{"compound": "4H-SiC", "space_group": "P63mc", "system": "Cl on C's site next to Ga on Si's site, 4H polytype, charge -1, spin 1/2, on the hexagonal site of C and the hexagonal site of Si, about C1 symmetry, nucleus: Si with 3 C at 1.83 to 1.84 Å, 1 Cl at 2.45 Å and 3 Si at 2.63 to 2.64 Å, with the most spin", "method": "r2SCAN on HSE06 geometries", "remark": "the isotropic part lacks core polarization", "isotropic ²⁹Si hyperfine coupling a [MHz]": -121, "axial ²⁹Si hyperfine coupling b (A∥ = a + 2b) [MHz]": -41.7}
{"compound": "bare α-Al2O3 (0001) substrate", "system": "F atom (bonded to Ta; one of 2 alike) of intact adsorbed TaF5, adsorbed at a surface density of 0.73 × 10¹⁴ per cm²", "method": "HSE06 ΔSCF on r2SCAN+rVV10 geometries", "remark": "not checked against measurements", "core-level F 1s binding-energy shift (relative to F bonded to Ta in gaseous TaF5, a mean over 5 such atoms) [eV]": -3.30}
{"compound": "Si0.5Ge0.5(100) surface with OH bound to the Si atom and H to the Ge atom of each dimer, on alternating sides of the row", "system": "Si atom (in SiH3; bonded to 3 H, and to O of the surface) of reacted Si2H6 (split into SiH3 (on Si) and H4OSi (with OH from the slab, with no bond to the surface)), adsorbed at a surface density of 0.82 × 10¹⁴ per cm²", "method": "r2SCAN on r2SCAN+rVV10 geometries", "remark": "one random arrangement of the alloy; other products may be lower", "Bader charge of Si (ground state) [e]": 2.78, "Bader charge of Si (with the core hole, counting its charge) [e]": 2.12, "adsorbate's gain of Bader electrons with the core hole (which overstates the charge transfer)": 0.40}
{"compound": "hydroxylated α-cristobalite SiO2(101) with 4.9 single silanols per nm²", "system": "reaction O-Sb(OEt)2* + Se(SiMe3)2 → O-Sb(OEt)(Se(SiMe3))* + SiMe3(OEt) (ligand swap with a co-reactant; following O-H* + Sb(OEt)3 → O-Sb(OEt)2* + EtOH; the grafted Sb is bonded to one O of the surface), 1.63 nm² surface cell", "method": "RPBE//r2SCAN+rVV10", "remark": "not checked against measurements; includes a rearrangement after desorption", "desorption energy of the gaseous product [eV]": -1.29}
{"compound": "Pd3 cluster adsorbed on clean InP(110)", "system": "putative global minimum, including any reaction with the surface", "method": "GGA-PBEsol", "remark": "the same calculation in r2SCAN+rVV10 missed its lab check; it reacts with the surface, and a lower structure may well be missing", "energy per atom relative to the bulk metal [eV]": 0.03, "binding energy per atom against free atoms (positive if bound) [eV]": 4.41}
{"compound": "InGaZnO4", "space_group": "P2/m, monoclinic", "system": "lithium–zinc complex (Li_{Zn}–Zn_{Ga}), Ga and Zn ordered in rows, charge +1, spin 3/2, about C1 symmetry, nucleus: Ga with 5 O at 1.87 to 2.14 Å, 1.91 Å from the atom with the most spin", "method": "r2SCAN on HSE06 geometries", "net spin on the atom (in its Voronoi cell) [electrons]": -0.011}
{"compound": "oxygen vacancy in amorphous In2O3", "system": "realization no. 2 of the 180-atom cell", "method": "r²SCAN", "remark": "a learned potential made the glass; not checked against measurements", "mean energy over all O sites, relative to the most stable form found (charge +2, each only locally relaxed) [eV]": 1.46}
{"compound": "a-In-Zn-O (cation ratio In:Zn = 5:1)", "system": "O atom (bonded to 3 In and 1 Zn; 3.93 Å from the defect) at interstitial H (charge -1; as a hydroxyl; nearest metals Zn at 2.5 Å, In at 2.6 Å, In at 2.6 Å, In at 2.7 Å and In at 3.1 Å)", "method": "r²SCAN", "remark": "not checked against measurements; a learned potential made the glass; it may ionize in a larger cell; metals trap two of the electrons, and in HSE06 such forms are almost never as stable as charge +1; includes a lasting rearrangement of the glass; without the cell's charged background, about 0.2 eV higher per unit of positive charge; with the core hole its sign may differ", "initial-state O 1s binding-energy shift (relative to its element's mean in the defect-free film) [eV]": 0.32, "initial-state O 1s binding-energy shift (relative to the same atom without the defect) [eV]": -0.12}
{"compound": "monoclinic HfO2", "space_group": "P21/c", "system": "F on O's site next to Ti on Hf's site, charge -1, spin 1, on the O site with 3 Hf at a mean 2.08 Å, about C1 symmetry, nucleus: Hf with 7 O at 2.06 to 2.25 Å, 4.0 Å from the atom with the most spin", "method": "r2SCAN on HSE06 geometries", "remark": "hardly checked against measurements for such a metal; the isotropic part lacks core polarization", "isotropic ¹⁷⁷Hf hyperfine coupling a [MHz]": 2.74, "axial ¹⁷⁷Hf hyperfine coupling b (A∥ = a + 2b) [MHz]": 0.22}
{"compound": "enol Hhfac adsorbed on bare Ta(110)", "system": "not dissociated, surface concentration 0.81E14 cm-2", "method": "r2SCAN+rVV10", "net Bader charge on the adsorbate [e]": -2.21, "work function change on adsorption [eV]": -0.17}
{"compound": "hydrogen interstitial (H_i) in a-In-Sn-Zn-O with In:Sn:Zn = 4:1:1", "system": "realization no. 6 of the 150-atom cell", "method": "HISS", "remark": "a learned potential made the glass; not checked against measurements", "transition level below conduction band (+1/-1, between each charge's most stable site, counting only the hydride at -1) [eV]": -1.18, "transition level below conduction band (+1/-1, between each charge's most stable site) [eV]": -0.74}
{"compound": "(2×1)-reconstructed Si(100) surface with each dimer atom capped by a single H", "system": "band of the C-C stretch of CH bonded to two C and Ru (mixed with the bend of CH bonded to two C and Ru; the 2nd highest in wavenumber of 3 such; one mode per cell) at the reacting site after the step Si-H* + Ru(EtCp)(dmpd) → Si-Ru(EtCp)* + Hdmpd (dmpd = 2,4-dimethylpentadienyl), cell area 1.2 nm²", "method": "rev-vdW-DF2", "remark": "not checked against measurements; the product may have lower forms", "infrared intensity (per cell, field normal to the surface) [km/mol]": 0.6}
{"compound": "one F atom on free-standing monolayer 1H-MoS2 with one S vacancy in the upper face", "system": "at the transition state for passing through", "method": "r2SCAN+rVV10", "remark": "bonds of the sheet break open", "net spin moment [μB]": 1, "size of the largest atomic moment that opposes the main one (in its PAW sphere) [μB]": 0.51, "size of the largest atomic moment (in its PAW sphere) [μB]": 0.52}
{"compound": "C substituting for O, with F added, near the a-Al2O3/a-InGaZnO4 interface", "system": "distance from interface 2 into the amorphous InGaZnO4: 6.3 Å", "method": "HSE06", "remark": "one site in one model; includes a wider rearrangement of the stack; a lower state of another sort isn't counted; an unsure charge correction; its depth differs with its charge; not checked against measurements", "binding energy (positive if bound) relative to a free F atom (Fermi level at the VBM of amorphous InGaZnO4) [eV]": 1.13, "binding energy (positive if bound) relative to a free F atom (Fermi level at mid-gap of amorphous InGaZnO4) [eV]": 2.44, "binding energy (positive if bound) relative to a free F atom (Fermi level at the CBM of amorphous InGaZnO4) [eV]": 4.52}
{"compound": "neutral complex [Cd(CH2N5)(OH)(H2O)4] in water", "system": "distorted octahedral, singlet, ligand bound by 1 ring N; ligand, in any protonation state: 5-aminotetrazolate", "method": "ωB97M-V/SMD//B3LYP-D4 with no outer waters", "HOMO energy [eV]": -8.945, "LUMO energy (may be a diffuse state) [eV]": 0.557, "continuum solvation energy [kJ/mol]": -206.3, "dipole moment [D]": 13.06}
{"compound": "aqueous cleavage of the Si-N bond of the silicon oxynitride cluster model Si(OSiH3)3-NHSiH3 by HF2⁻ with NH4⁺", "system": "reactants plus 3 explicit H2O, preformed etchant complex conc. 1 M, associative mechanism", "method": "PBE0-D3(BJ)/SMD//B3LYP-D4", "remark": "this method missed its lab check; ωB97M-V's Si-N barriers are far below those from measured etch rates", "Gibbs energy barrier at 25 °C (largest rise from the reactants or any minimum reached first) [kJ/mol]": 58.4, "log10 of the Eyring rate per bond in s⁻¹ (25 °C, 1 mol/L of preassociated etchant)": 2.6}
{"compound": "La-doped InGaZnO4 (R3m, 6.25% of Zn sites, 7.7×10²⁰ cm⁻³)", "system": "crystal with separate Ga and Zn layers, neutral dopants in a periodic supercell, undoped r2SCAN lattice parameters, without SOC", "method": "LAK on r2SCAN geometries", "remark": "not checked against measurements", "calculated band gap of the undoped host [eV]": 1.978}
{"compound": "a-In-Ga-O (cation ratio In:Ga = 2:1)", "system": "O atom (bonded to 2 In and 2 Ga; 2.66 Å from the defect) at an O vacancy holding one H (charge +1; as H on metal; the missing O was bonded to 2 In and 1 Ga; nearest metals Ga at 1.9 Å, In at 2.3 Å, In at 2.6 Å, In at 3.2 Å and In at 3.4 Å)", "method": "r²SCAN", "remark": "such values missed their lab check; a learned potential made the glass; the sign means little, as η is near 1", "quadrupole coupling C_Q of ¹⁷O [MHz]": 2.32, "field-gradient asymmetry η": 0.94}
{"compound": "monoclinic ZrO2", "system": "lanthanum–tantalum complex (La_{Zr}–Ta_{Zr}), most stable configuration of each charge state", "method": "HSE06", "remark": "not checked against measurements", "transition level above valence band (0/-1) [eV]": 4.76, "pressure coefficient of the transition level's height above the valence band (0/-1) [meV/GPa]": 7, "pressure coefficient of the transition level's depth below the conduction band (0/-1) [meV/GPa]": -11}
{"compound": "MFM capacitor at V = 0 (film: Pca21 Hf0.5Zr0.5O2 (001), both electrodes: IrO2 (100) with O termination)", "system": "10 cation planes thick, ordered alloy, rutile IrO2 strained to fit the film, abrupt single-domain model, polarization counted from cubic fluorite, planes counted from the interface that the polarization points away from", "method": "r2SCAN+rVV10", "remark": "not checked against measurements; the film became distorted at an interface", "density of states at the Fermi level in cation plane 7 [per eV per cation]": 1.3e-05, "density of states at the Fermi level in cation plane 8 [per eV per cation]": 0.00016, "density of states at the Fermi level in cation plane 9 [per eV per cation]": 0.0027, "density of states at the Fermi level in cation plane 10 [per eV per cation]": 0.047}
{"compound": "a-In-Ga-O (cation ratio In:Ga = 3:1)", "system": "O atom (bonded to 4 In; 3.65 Å from the defect) at interstitial H (charge +1; as a hydroxyl; nearest metals In at 2.4 Å, In at 2.6 Å, Ga at 2.8 Å, In at 2.8 Å and In at 3.0 Å)", "method": "HSE06 on r2SCAN geometries", "remark": "such values missed their lab check; a learned potential made the glass; includes a lasting rearrangement of the glass; the sign means little, as η is near 1", "quadrupole coupling C_Q of ¹⁷O [MHz]": -3.01}
{"compound": "hafnon (HfSiO4)", "system": "aluminum–hydrogen complex (Al_{Si}–H_{i}), charge -1, spin 1/2, about C1 symmetry, nucleus: O with 1 Al at 1.74 Å and 2 Hf at 2.04 to 2.15 Å, 2.13 Å from the atom with the most spin", "method": "HSE06", "remark": "this charge is never the stable one", "net p spin on the atom (in its PAW sphere) [electrons]": 0.045}
{"compound": "reaction Pt(acac)2(g) + 6 H2O(g) → Pt(s) + 10 CO(g) + 13 H2(g)", "system": "acac: acetylacetonate", "method": "ωB97M-V with measured sublimation enthalpies", "remark": "this method missed its lab check", "reaction enthalpy at 298 K [eV]": 10.13}
{"compound": "bulk BP (F-43m) in which Si substitutes for 3.12% of the P (N_Si = 1.3×10²¹ cm⁻³)", "system": "periodically doped with neutral impurities, r2SCAN cell parameters from before doping, excluding SOC", "method": "HSE06 on r2SCAN geometries", "remark": "not checked against measurements", "Fermi level below the valence band edge [eV]": 0.341, "Fermi level below the conduction band edge [eV]": 2.170}